Computed values

hydroxylated α-Al2O3(0001) surface with 15.3 bridging OH groups per nm², surface Al atom (bonded to 5 O, and to O of the adsorbate; 0.9 Å below the adsorbate-free surface's top heavy atom) beside the adsorbed product of the step OH* + CF3COOH → O2CCF3* + H2O, coverage 0.73 per nm² by HSE06 ΔSCF on r2SCAN+rVV10 geometries (remark: its lab check passed, but had no case like this; its calibration, in a metal, may not carry over; the product may have lower forms) → binding energy E_b of the aluminum 2p3/2 level with respect to the vacuum level of the surface without adsorbates (calibrated to one measured line) 77.68 eV
monoclinic HfO2(-111) fluorinated to 18.3 F atoms/nm², Al atom (in CH3Al; bonded to C, and to 3 F of the surface) of reacted AlMe3 (split into CH3Al (on F) and C2H6 (with no bond to the surface)), coverage 0.76 per nm² by HSE06 ΔSCF on r2SCAN+rVV10 geometries (remark: its lab check passed, but had no case like this; the surface is metastable, as it has a lower form; its calibration, in a metal, may not carry over; other products may be lower) → binding energy E_b of the aluminum 2p3/2 level with respect to the vacuum level of the surface without adsorbates (calibrated to one measured line) 82.57 eV
(OH + H)/Si(100)-(2×1) (one pair per dimer, all OH on one side of the row), Al atom (bonded to 3 C, and to O of the surface) of intact adsorbed AlMe3, coverage 0.85 per nm² by PBEsol ΔSCF on r2SCAN+rVV10 geometries (remark: its lab check passed, but had no case like this; its calibration, in a metal, may not carry over; at best metastable, as a reacted form is lower) → binding energy E_b of the aluminum 2p3/2 level with respect to the vacuum level of the surface without adsorbates (calibrated to one measured line) 76.70 eV
bare Al(111), surface Al atom (bonded to 7 Al, and to Cl and Hf of the adsorbate; 0.3 Å above the adsorbate-free surface's top heavy atom) beside intact adsorbed HfCl4, coverage 0.91 per nm² by RPBE ΔSCF on r2SCAN+rVV10 geometries (remark: its lab check passed, but had no case like this) → Al 2p3/2 BE (vs. E_F, one-point calibration to experiment) 73.13 eV, ΔE_B(Al 2p3/2) relative to the substrate line 0.49 eV
bare NiSi(010), in the setting Pnma, whose b is the shortest axis, Al atom (bonded to 3 C, and to 2 Ni of the surface) of intact adsorbed AlMe3, coverage 0.89 per nm² by PBEsol ΔSCF on r2SCAN+rVV10 geometries (remark: its lab check passed, but had no case like this; the thin slab distorts; the surface is metastable, as it has a lower form; its calibration, in a metal, may not carry over; at best metastable, as a reacted form is lower) → Al 2p3/2 BE (vs. E_F, one-point calibration to experiment) 72.86 eV
AlN(10-10), with one F on each top Al and one H on each top N, surface Al atom (bonded to 4 N; 2.4 Å below the surface's top heavy atom; one of 6 alike) by HSE06 ΔSCF on r2SCAN+rVV10 geometries (remark: its lab check passed, but had no case like this; its calibration, in a metal, may not carry over) → binding energy E_b of the aluminum 2p3/2 level with respect to the vacuum level on a scale anchored to one measured peak 80.24 eV
hydroxylated MgO(111) surface with 13.1 bridging OH groups per nm², Al atom (bonded to 3 C, and to O of the surface) of intact adsorbed AlMe3, coverage 1.09 per nm² by PBEsol ΔSCF on r2SCAN+rVV10 geometries (remark: its lab check passed, but had no case like this; its calibration, in a metal, may not carry over) → binding energy E_b of the aluminum 2p3/2 level with respect to the vacuum level of the surface without adsorbates (calibrated to one measured line) 75.47 eV
bare NiAl(110), surface Al atom (bonded to 6 Ni and 4 Al, and to N of the adsorbate; level with the adsorbate-free surface's top heavy atom) beside intact adsorbed Co(CO)3(NO), coverage 1.08 per nm² by PBEsol ΔSCF on r2SCAN+rVV10 geometries (remark: its lab check passed, but had no case like this; its calibration, in a metal, may not carry over) → Al 2p3/2 BE (vs. E_F, one-point calibration to experiment) 72.46 eV
clean, dimerized Si0.5Ge0.5(100) with p(2x2) dimer buckling, Al atom (in C2H6Al; bonded to 2 C, and to Ge and Si of the surface) of reacted AlMe3 (split into C2H6Al (on Ge and Si) and CH3 (on Si)), coverage 0.82 per nm² by HSE06 ΔSCF on r2SCAN+rVV10 geometries (remark: its lab check passed, but had no case like this; one random arrangement of the alloy; its calibration, in a metal, may not carry over; other products may be lower) → binding energy E_b of the aluminum 2p3/2 level with respect to the vacuum level of the surface without adsorbates (calibrated to one measured line) 79.04 eV
uncovered (0001) face of ruthenium, Al atom (bonded to 3 C, and to 3 Ru of the surface) of intact adsorbed AlMe3, coverage 0.99 per nm² by PBEsol ΔSCF on r2SCAN+rVV10 geometries (remark: its lab check passed, but had no case like this; its calibration, in a metal, may not carry over; at best metastable, as a reacted form is lower) → Al 2p3/2 BE (vs. E_F, one-point calibration to experiment) 72.55 eV
bare CoSi2(111), ending in a Si-Co-Si trilayer, Al atom (bonded to 3 C, and to Si and Co of the surface) of intact adsorbed AlMe3, coverage 0.91 per nm² by RPBE ΔSCF on r2SCAN+rVV10 geometries (remark: its lab check passed, but had no case like this; its calibration, in a metal, may not carry over; at best metastable, as a reacted form is lower) → Al 2p3/2 BE (vs. E_F, one-point calibration to experiment) 72.57 eV
gaseous tris(acetylacetonato)aluminium (Al(acac)3), Al atom (bonded to 6 O), isolated molecule by r2SCAN ΔSCF on r2SCAN+rVV10 geometries (remark: its lab check passed, but lacked some of these elements; its calibration, in a metal, may not carry over) → binding energy E_b of the aluminum 2p3/2 level with respect to the vacuum level on a scale anchored to one measured peak 79.16 eV
clean RuAl(110) surface, surface Al atom (bonded to 6 Ru and 3 Al, and to N of the adsorbate; 0.1 Å above the adsorbate-free surface's top heavy atom) beside intact adsorbed NH, coverage 1.00 per nm² by RPBE ΔSCF on r2SCAN+rVV10 geometries (remark: its lab check passed, but had no case like this; its calibration, in a metal, may not carry over) → Al 2p3/2 BE (vs. E_F, one-point calibration to experiment) 72.11 eV
β-Si3N4(0001) termination carrying 6.0 NH2 + 6.0 NH per nm², Al atom (in C2H11AlHfN3; bonded to 2 N and 2 C) of the adsorbed product of the step Hf-N-H* + AlMe3 → Hf-N-AlMe2* + CH4 (earlier: HfCl4 binds at N-H and loses Cl as HCl, then NH3 replaces the grafted group's Cl with NH2, releasing HCl (three times)), coverage 0.67 per nm² by PBEsol ΔSCF on r2SCAN+rVV10 geometries (remark: its lab check passed, but had no case like this; its calibration, in a metal, may not carry over; the product may have lower forms) → binding energy E_b of the aluminum 2p3/2 level with respect to the vacuum level of the surface without adsorbates (calibrated to one measured line) 75.79 eV
a-InGaZnO4 (6.9 OH/nm²), Al atom (bonded to O and 2 C, and to O of the surface) of intact adsorbed AlMe2(OiPr), coverage 0.86 per nm² by PBEsol ΔSCF on r2SCAN+rVV10 geometries (remark: its lab check passed, but had no case like this; one small patch, and a learned potential made the glass; the surface is metastable, as it has a lower form; its calibration, in a metal, may not carry over; a bond of the surface opens) → binding energy E_b of the aluminum 2p3/2 level with respect to the vacuum level of the surface without adsorbates (calibrated to one measured line) 77.58 eV
bare Mo(110), Al atom (in C4H10AlO; bonded to O and C, and to 2 Mo of the surface) of reacted AlMe2(OiPr) (split into C4H10AlO (on Mo) and CH3 (on Mo)), coverage 0.89 per nm² by RPBE ΔSCF on r2SCAN+rVV10 geometries (remark: its lab check passed, but had no case like this; its calibration, in a metal, may not carry over; other products may be lower) → Al 2p3/2 BE (vs. E_F, one-point calibration to experiment) 72.59 eV
hydroxylated α-cristobalite SiO2(101) (single silanols, 4.9 OH/nm²), Al atom (in C2H6AlO3; bonded to 2 C, and to 2 O of the surface) of the adsorbed product of the step O-AlMe2* + O3 → O-AlMe(CH2-OOOH)* (earlier: AlMe3 monomer binds at O-H and loses Me as CH4), coverage 0.61 per nm² by r2SCAN ΔSCF on r2SCAN+rVV10 geometries (remark: its lab check passed, but had no case like this; its calibration, in a metal, may not carry over; the product may have lower forms) → binding energy E_b of the aluminum 2p3/2 level with respect to the vacuum level of the surface without adsorbates (calibrated to one measured line) 79.47 eV
uncovered (111) face of copper, Al atom (bonded to 3 Br, and to 3 Cu of the surface) of intact adsorbed AlBr3, coverage 1.14 per nm² by RPBE ΔSCF on r2SCAN+rVV10 geometries (remark: its lab check passed, but had no case like this; its calibration, in a metal, may not carry over) → Al 2p3/2 BE (vs. E_F, one-point calibration to experiment) 73.89 eV